Simulation summary

## Ag<sub>3</sub>Cu<sub>4</sub> in I4/mmm, Pt<sub>Ag</sub> (12-fold site), substituted fraction x = 1/15
r²SCAN results
ΔE<sub>sub</sub>: -0.18 eV

## CoIn<sub>4</sub> in Pm-3m
mBEEF results
mean atomic volume: 24.1 Å^3/atom

## TiRuCoAl(110) surface in F-43m, d<sub>slab</sub> = 4.2 Å
LDA results
work function φ: 4.83 eV

## CaMgGa2Al in I-4m2, (100) surface, 8.5 Å film
HSE06 results
remark: doubtful
near-Fermi-level density of states (DOS, window half-width ≈ 0.2 eV): 0.298 states/eV per atom